r2SCAN gives MnRh6CdIn4 in Cmmm an average distance d_avg from Cd to the 8 nearest atoms of 2.783 Å.

HSE06 predicts that Rb2Ag2CdHgSe4 in C222 has an average distance d_avg from Cd to the 8 nearest atoms of 2.925 Å.